The (100) surface of PdAg3 (Pmmn) (7.0 Å film) was studied in BLYP, where its computed VBM–CBM gap equals 0.00 eV.
Within PBEsol, YScCTe(11-20) (#186) (film thickness 9.2 Å) is found to have a computed VBM–CBM gap of 0.18 eV.
Within HSE06, the (11-20) facet of MgYRh4Sb2 (magnesium yttrium rhodium antimonide) (#166) (film thickness 6.7 Å) is found to have a computed VBM–CBM gap of 0.00 eV.
Within r2SCAN, the (11-20) facet of Ni-Pt-Bi compound NiPtBi2 (#164) (film thickness 4.3 Å) is found to have a computed VBM–CBM gap of 0.00 eV.
ScGa2CrO6 (R3) was studied in B3PW91, where its computed VBM–CBM gap equals 4.73 eV.
Within GW (G0W0@r2SCAN), the (110) surface of NaAlSe2 (I-42d) (11.7 Å film) is found to have a computed VBM–CBM gap of 4.88 eV.
Within HSE12s, Y8C3N (#166) is found to have a computed VBM–CBM gap of 0.00 eV.
Within r2SCAN, the (001) surface of CaPdAs2 (Cmcm) (6.9 Å film) is found to have a computed VBM–CBM gap of 0.00 eV.